First-principles data

Calculations on a (20-1)-oriented surface of monoclinic Cu2In2SeS3 [C2] (S termination above In, from the bulk band edges) with DFT (r2SCAN) yield a valence band maximum below the vacuum level of 5.35 eV.
Calculations on a (1110)-oriented surface of tetragonal Mg2Zn3SeS4 [I-4m2] (Mg2Zn3SeS4 termination above Mg2Zn3SeS4, from the bulk band edges) with DFT (r2SCAN) yield a valence band maximum below the vacuum level of 6.41 eV.
With r²SCAN+rVV10, we obtain for a (0001)-oriented surface of trigonal BaMg2P2 [P-3m1] (Mg termination above P, from the bulk band edges) a valence band maximum below the vacuum level of 4.12 eV.
Calculations on a (100)-oriented surface of tetragonal NaAlTe2 [I4/mcm] (Te termination above NaAl, from the bulk band edges) with r²SCAN+rVV10 yield a valence band maximum below the vacuum level of 5.79 eV.
Calculations on the (10-1) surface of BiMnO(PO4) [P21/c] (ending in O over O, O and BiMn, from the bulk band edges) with hybrid DFT (HSE06) yield a valence band maximum below the vacuum level of 6.17 eV.
Calculations on the (110) surface of Cu2BeGeTe4 [I-4] (ending in CuGeTe2 over CuBeTe2, from the bulk band edges) with r²SCAN+rVV10 yield a valence band maximum below the vacuum level of 5.10 eV.
With DFT (r2SCAN), we obtain for a (11-22)-oriented surface of trigonal SrSiTeO6 [P312] (O termination above O, from the bulk band edges) a valence band maximum below the vacuum level of 7.59 eV.
Calculations on the (001) surface of karrooite (MgTi2O5) [Cmcm] (ending in half a plane of MgO over O, from the bulk band edges) with DFT (r2SCAN) yield a valence band maximum below the vacuum level of 6.35 eV.
With hybrid DFT (HSE06), we obtain for the (110) surface of CuSO4 [Pnma] (ending in O over 2 O, from the bulk band edges) a valence band maximum below the vacuum level of 9.36 eV.
With hybrid DFT (HSE06), we obtain for a (110)-oriented surface of monoclinic MnCr2Se4 [C2/m] (Se termination above Cr, from the bulk band edges) a valence band maximum below the vacuum level of 5.83 eV.
With r²SCAN+rVV10, we obtain for the (102) surface of MgMnGa4Se8 [P-4] (ending in Se over MnGa2Se3, from the bulk band edges) a valence band maximum below the vacuum level of 6.29 eV.
With hybrid DFT (HSE06), we obtain for the (111) surface of Y2CuO4 [Cmce] (ending in O over 2 Cu, from the bulk band edges) a valence band maximum below the vacuum level of 6.21 eV.